First-principles data

Mg2Sb2S4BrCl (space group Cm) by PBEsol (remark: without LO-TO splitting) => highest optical phonon frequency at Γ 348 cm^-1